Calculated properties

With HSE06+SOC, we obtain for the junction between InP and InAlAs (In content 75%), strained to InP (001) a ΔE_c (In0.75Al0.25As relative to InP) of -0.123 eV, a ΔE_v (InP relative to In0.75Al0.25As) of -0.383 eV, a computed E_g(InP) of 1.38 eV and a computed E_g(In0.75Al0.25As) of 0.878 eV.